{"formula": "Al2ZnGeO6", "sg": "#146", "xc": "sX-LDA", "calculated band gap [eV]": 6.2}
{"formula": "Mn3Ru7", "sg": "#156", "xc": "SG4", "density of states within about 0.2 eV of the Fermi level [states/eV per atom]": 1.005}
{"formula": "AuCu3", "sg": "I4/mmm", "case": "+3% uniaxial strain along [001]", "xc": "DFT-PBEsol", "density of states within about 0.2 eV of the Fermi level [states/eV per atom]": 0.280, "mean Fermi velocity [10⁵ m/s]": 10.39, "energy relative to the unstrained cell [meV/atom]": 3.004, "uniaxial stress, positive in tension [GPa]": 2.675}
{"formula": "Co3Mn", "sg": "#187", "xc": "DFT-r2SCAN", "remark": "doubtful; without LO-TO splitting", "highest zone-center phonon frequency [cm⁻¹]": 295}
{"formula": "TiPtGeSi", "sg": "#99", "xc": "DFT (LDA)", "volume [Å³ per atom]": 15}
{"formula": "MgCaRb2Sb2", "sg": "#115", "case": "ε_[001] = -0.5%, uniaxial", "xc": "evGW0@r2SCAN", "calculated smallest direct gap [eV]": 2.280}
{"formula": "Al4NiLa2Si2", "sg": "#139", "xc": "MACE-MPA-0 (machine-learned potential)", "lowest optical phonon at the zone centre (negative if imaginary) [cm⁻¹]": 68.43}
{"formula": "AuCoBa4", "sg": "#12", "case": "keeping the Ba4PtAu lattice", "xc": "DFT-r2SCAN", "bulk modulus [GPa]": 10}
{"formula": "Co6W7", "sg": "#166", "case": "-1.2% isotropic strain within the (10-10) plane", "xc": "PET-OMAD-S (machine-learned potential)", "energy relative to the unstrained cell [meV/atom]": 5.963, "mean in-plane stress, positive in tension [GPa]": -6.358}
{"formula": "Au3PTe2S2", "sg": "#7", "xc": "DFT-r2SCAN", "remark": "doubtful: it includes the strain energy of another functional's geometry", "formation energy [eV per atom]": 0.0}
{"formula": "C2H7N3O2", "sg": "#2", "xc": "r2SCAN+D3(BJ)", "calculated smallest direct gap [eV]": 4.053}
{"formula": "RhKF6", "sg": "#148", "case": "+1% isotropic strain within the (10-10) plane", "xc": "DFT-r2SCAN", "net magnetic moment [μB per atom]": 0.2}